Computed values

Q: What does LAK on r²SCAN geometries give for a Ga atom (bonded to 4 O at 1.81 to 1.91 Å) in InGaZnO₄ in a low-density amorphous state at 4.75 g/cm³ (defect-free, melt-quenched sample 5) (remark: such values missed their lab check; a learned potential made the glass)?
A: The ⁷¹Ga NMR quadrupolar coupling parameter C_Q is 12.6 MHz.